Computed values

According to rev-vdW-DF2, NH3 on the (111) surface of rhodium precovered with 9.9 CO species per nm² (surface cell area 1.01 nm²) has a shortest bond from adsorbate N to surface Rh of 2.15 Å and a N-H bond length within the adsorbate of 1.03 Å.